Computed values

* CsVCl6 (F-43m): PBEsol G_VRH 2.00 GPa, isotropic Young's modulus in the Voigt–Reuss–Hill (VRH) scheme 5.42 GPa, elastic stiffness coefficient c11 7.83 GPa, elastic stiffness coefficient c12 5.36 GPa, elastic stiffness coefficient c44 2.77 GPa